Computed values

HSE06 hybrid DFT predicts that interstitial C near the interface of SiO2 on 4H-SiC(11-20) (6.3 Å into the 4H-SiC from interface 2, bonded to 1 C + 2 Si at charge +2, bonded to 1 C + 3 Si at charge -2, Fermi level at the VBM of 4H-SiC, against graphite) (remark: one site in one model; not checked against measurements) has a formation energy of the defect with charge q = +2 of 4.05 eV, a formation energy of the defect with charge q = +1 of 4.95 eV, a formation energy of the defect with charge q = 0 of 6.55 eV, a formation energy of the defect with charge q = -1 of 8.90 eV and a formation energy of the defect with charge q = -2 of 11.69 eV.
rev-vdW-DF2 predicts that a SiHCl<sub>2</sub> adsorbate on Si-terminated NbSi<sub>2</sub>(10-12) bearing 11.7 F atoms nm⁻² (1.53 nm² cell) (remark: this method missed its lab check on clean surfaces; the surface itself rearranges; the layer has a lower arrangement that the search missed; may include a further rebuilding of the surface) has a formation energy referenced to gas-phase HCl, SiH<sub>4</sub> and H<sub>2</sub> of -2.52 eV.
HSE06 hybrid DFT predicts that an O vacancy in amorphous Ga-Sn oxide (Ga:Sn = 1:1) (mean over sites, Fermi level at the conduction band minimum, against ½O2) (remark: a learned potential made the glass; not checked against measurements) has a formation energy at charge +2 of 3.05 eV.
rev-vdW-DF2 predicts that cyclo[CCH2CH2CHCHCH2CH2CH] adsorbed on Ir(100) (remark: this method missed its lab check; some starts fell apart, so it may be short-lived) has a reaction energy of formation from gaseous CH<sub>4</sub> and gaseous H<sub>2</sub> of 5.74 eV.
r2SCAN+rVV10//rev-vdW-DF2 gives surface-bound CH<sub>3</sub>N(CH<sub>3</sub>)CH<sub>2</sub>CHN(CH<sub>3</sub>)CH<sub>3</sub> on aluminum-terminated NiAl(100) (remark: the same calculation in rev-vdW-DF2 missed its lab check) a formation energy referenced to gas-phase CH<sub>4</sub>, NH<sub>3</sub> and H<sub>2</sub> of 4.41 eV.
r2SCAN+rVV10//rev-vdW-DF2 predicts that CHCHCCHCH on η2-CuAl(001) with mixed Al/Cu termination (cell axes ordered b < c < a) (remark: the same calculation in rev-vdW-DF2 missed its lab check) has a reaction energy of formation from gaseous CH<sub>4</sub> and gaseous H<sub>2</sub> of 6.46 eV.
RPBE//rev-vdW-DF2 predicts that SiH<sub>3</sub>* on Si-terminated tetragonal MoSi<sub>2</sub>(112) with Br* preadsorbed at 6.5 nm⁻² (1.24 nm² cell) (remark: the same calculation in rev-vdW-DF2 missed its lab check on clean surfaces; the surface itself rearranges; the layer rearranges into a higher form than its reference, and a lower one may exist; the layer has a lower arrangement that the search missed) has a reaction energy of formation from gaseous SiH<sub>4</sub> and gaseous H<sub>2</sub> of 0.80 eV and a ΔE<sub>ads</sub> relative to the clean surface (positive = weaker adsorption) of 1.31 eV.
HISS predicts that near-interface H interstitial in Si<sub>3</sub>N<sub>4</sub>/Si(001) (0.4 Å into the amorphous Si3N4 from interface 1, bonded to 1 N at charge +1, bonded to 1 Si at charge -1, Fermi level at the VBM of Si, against H2 molecules) (remark: one site in one model; its depth differs with its charge; not checked against measurements) has a formation energy of the defect with charge q = +1 of -0.59 eV.
HISS gives Cl interstitial in amorphous In-Ga-Zn-O (In:Ga:Zn = 3:2:1) (at a site where it rests at charge -1 as a chloride ion, with Cl bonded to In at 2.60 Å, In at 2.69 Å, Fermi level at the conduction band minimum, against ½Cl2) (remark: a learned potential made the glass; not checked against measurements; one site in one model; includes a lasting rearrangement of the glass) a formation energy at charge -1 of -1.58 eV.
optB88-vdW//rev-vdW-DF2 predicts that H_ad on the Si-terminated NiSi<sub>2</sub>(111) slab already carrying 6.9 I adatoms per nm² (1.15 nm² cell) (remark: the same calculation in rev-vdW-DF2 missed its lab check on clean surfaces) has an E<sub>form</sub> (ref. H<sub>2</sub>(g)) of -0.26 eV and a ΔE<sub>ads</sub> relative to the clean surface (positive = weaker adsorption) of 0.04 eV.
HSE06 hybrid DFT predicts that interstitial O near the interface of SiO2 on the polar faces of GaN (0.8 Å into the amorphous SiO2 from interface 1, the Ga face, (0001), of GaN against SiO2, bonded to 2 Ga + 1 Si at charge +1, bonded to 1 Ga + 1 Si at charge -2, Fermi level at the VBM of GaN, against O2 molecules) (remark: one site in one model; the defect moves or rebonds away from this site; not checked against measurements) has a formation energy of the defect with charge q = +1 of -0.38 eV, a formation energy of the defect with charge q = 0 of 0.06 eV, a formation energy of the defect with charge q = -1 of 2.25 eV and a formation energy of the defect with charge q = -2 of 4.17 eV.
HISS predicts that near-interface H interstitial in Al<sub>2</sub>O<sub>3</sub>/Ge(001) (0.5 Å into the amorphous Al2O3 from interface 2, the lower (001) face of Ge against Al2O3, bonded to 1 O at charge +1, bonded to 1 O at charge -1, Fermi level at the VBM of Ge, against H2 molecules) (remark: one site in one model; not checked against measurements) has a formation energy of the defect with charge q = +1 of -0.99 eV and a formation energy of the defect with charge q = 0 of 1.06 eV.
optB88-vdW//rev-vdW-DF2 gives O adatom on Ru(0001) already carrying 2.9 PF<sub>3</sub> species/nm² (1.02 nm² cell) (remark: the same calculation in rev-vdW-DF2 missed its lab check on clean surfaces) a reaction energy of formation from gaseous H<sub>2</sub>O and gaseous H<sub>2</sub> of -0.63 eV and a ΔE<sub>ads</sub> relative to the clean surface (positive = weaker adsorption) of 0.05 eV.
HSE06 hybrid DFT predicts that N_O near the Al<sub>2</sub>O<sub>3</sub>/GaN(0001) interface (0.8 Å into the amorphous Al2O3 from interface 1, the Ga face, (0001), of GaN against Al2O3, at a site bonded to 2 Al + 1 Ga, Fermi level at the VBM of GaN, against N2 molecules and O2 molecules) (remark: one site in one model; not checked against measurements) has a formation energy of the defect with charge q = +1 of 4.00 eV, a formation energy of the defect with charge q = 0 of 5.00 eV and a formation energy of the defect with charge q = -1 of 6.30 eV.
HISS predicts that extra O atom at an interstitial site near the amorphous Al<sub>2</sub>O<sub>3</sub>/amorphous InGaZnO<sub>4</sub> interface (4.1 Å into the amorphous InGaZnO4 from interface 2, bonded to 1 Ga + 1 O + 1 Zn at charge 0, bonded to 1 Al + 2 In + 1 Zn at charge -2, Fermi level at the VBM of amorphous InGaZnO4, against O2 molecules) (remark: one site in one model; not converged with the cell's size; its depth differs with its charge; not checked against measurements) has a formation energy of the defect with charge q = -1 of 3.42 eV.
optB88-vdW//rev-vdW-DF2 gives atomic H adsorbed on Si-terminated PtSi(011) (axes b < a < c) precovered with 6.3 I per nm² (1.58 nm² cell) (remark: the same calculation in rev-vdW-DF2 missed its lab check on clean surfaces; the surface itself rearranges) an E<sub>form</sub> (ref. H<sub>2</sub>(g)) of 0.09 eV and a ΔE<sub>ads</sub> relative to the clean surface (positive = weaker adsorption) of 0.72 eV.
rev-vdW-DF2 gives Ru(CH3C(O)CHC(CH2)O)(acac) adsorbed on Al/Ru-terminated RuAl(110) (acac: acetylacetonate) (remark: this method missed its lab check) an energy of formation from Ru(s), CH<sub>4</sub>(g), H<sub>2</sub>O(g) and H<sub>2</sub>(g) of 9.23 eV.
optB88-vdW//rev-vdW-DF2 gives SiH<sub>3</sub>* on Si-terminated tetragonal WSi<sub>2</sub>(112) with O* preadsorbed at 12.9 nm⁻² (1.24 nm² cell) (remark: the same calculation in rev-vdW-DF2 missed its lab check on clean surfaces; the surface itself rearranges; may include a further rebuilding of the surface) a reaction energy of formation from gaseous SiH<sub>4</sub> and gaseous H<sub>2</sub> of -0.34 eV.
r2SCAN meta-GGA gives H_O in a-InSnO (In:Sn = 1:1) (mean over sites, Fermi level at the conduction band minimum, against ½O2 and ½H2) (remark: a learned potential made the glass; not checked against measurements; some of its traps are shallow in r2SCAN, and may ionise in a larger cell; at some sites another trap is over 1 eV lower) a formation energy at charge -1 of 4.85 eV.
r2SCAN meta-GGA predicts that a missing oxygen atom near the interface of o-Hf<sub>0.5</sub>Zr<sub>0.5</sub>O<sub>2</sub>(100) on a-Al<sub>2</sub>O<sub>3</sub> (0.1 Å into the amorphous Al2O3 from interface 2, at a site bonded to 2 Al + 1 Hf + 1 Zr, Fermi level at the VBM of orthorhombic Hf0.5Zr0.5O2, against O2 molecules) (remark: one site in one model; not checked against measurements) has a formation energy of the defect with charge q = +1 of 2.67 eV, a formation energy of the defect with charge q = 0 of 6.05 eV and a formation energy of the defect with charge q = -1 of 10.20 eV.
r2SCAN+rVV10//rev-vdW-DF2 gives Co(PF3)4 adsorbed on Co/Si-terminated CoSi(100) precovered with 5.1 P per nm² (1.56 nm² cell) (remark: the same calculation in rev-vdW-DF2 missed its lab check on clean surfaces; the surface itself rearranges; the slab's lower magnetic state isn't used) an energy of formation from Co(s), HF(g), PH<sub>3</sub>(g) and H<sub>2</sub>(g) of -8.29 eV.
r2SCAN meta-GGA predicts that In replacing P near the interface of Al<sub>2</sub>O<sub>3</sub> on In-terminated InP(001) (7.8 Å into the InP from interface 2, the lower cation-terminated (001) face of InP against Al2O3, at a site bonded to 4 In, Fermi level at the VBM of InP, against tetragonal In and black P) (remark: one site in one model; not checked against measurements) has a formation energy of the defect with charge q = +2 of 2.26 eV, a formation energy of the defect with charge q = +1 of 2.43 eV, a formation energy of the defect with charge q = 0 of 2.78 eV, a formation energy of the defect with charge q = -1 of 3.48 eV and a formation energy of the defect with charge q = -2 of 4.61 eV.
HSE06+D3(BJ) gives molybdenum on the silicon site near the a-SiO<sub>2</sub>/1L-MoS<sub>2</sub> interface (6.9 Å into the amorphous SiO2 from interface 2, at a site bonded to 4 O, Fermi level at the VBM of monolayer MoS2, against bcc Mo and Si) (remark: one site in one model; includes a wider rearrangement of the stack; a hybrid's energy for a metal is a doubtful reference; not checked against measurements) a formation energy of the defect with charge q = -1 of 8.63 eV.
HSE06 (relaxed in HSE06) gives O_i in a-InGaZnO<sub>4</sub> (quench rate 3 K/ps) (at a site where it rests at charge 0 as a peroxide ion, with O bonded to In at 2.19 Å, In at 2.22 Å, Zn at 2.26 Å, and O bonded to Ga at 2.10 Å, Zn at 2.11 Å, Fermi level at the conduction band minimum, against ½O2) (remark: a learned potential made the glass; not checked against measurements, and a related check on crystals missed; one site in one model) a formation energy at charge -1 of -0.05 eV and a formation energy at charge -2 of -1.45 eV.